Hf5 Mn4 Ru1 (P4/mmm, no. 123) by N12 => density of states within about 0.2 eV of the Fermi level 1.042 states/eV per atom, spin polarisation near the Fermi level -53.82 %, largest spin moment on one atom 0.793 μB